Simulation summary

PBEsol gives a single Co adatom on Mo(110) with W in a quarter of its top layer (remark: the same calculation in r2SCAN+rVV10 missed its lab check on metal adatoms; functionals disagree on its spin; the added element's arrangement is assumed) an adsorption energy from the free atom (negative if bound) of -5.340 eV.
PBEsol predicts that a single Mo adatom on one layer of pseudomorphic Nb on W(110) (remark: the same calculation in r2SCAN+rVV10 missed its lab check on metal adatoms; the added element's arrangement is assumed) has an adsorption energy from the free atom (negative if bound) of -5.015 eV.